| Formula | Symmetry | Theory | Result |
|---|---|---|---|
| AlPt2Hf2Sb | I-42d | DFT-r2SCAN | density ρ 12.14 g/cc; ΔE vs. competing phases -80 meV/atom; atomisation energy per atom 6.18 eV atom⁻¹ |
| Hf2Y3N5 | P63/mmc | DFT-r2SCAN | shear elastic modulus 134 GPa; Young modulus 330 GPa |
| HfRb2Te3 | C2/m | r²SCAN+rVV10 | density ρ 5.45 g/cc; atomisation energy per atom 3.79 eV atom⁻¹ |
| baddeleyite-type hafnia | - | DFT-r2SCAN | separation between the self-trapped electron level and the bottom of the conduction band 0.77 eV; self-trapping energy of the electron polaron 0.08 eV; EST (electron localised on a metal or metalloid) 0.08 eV |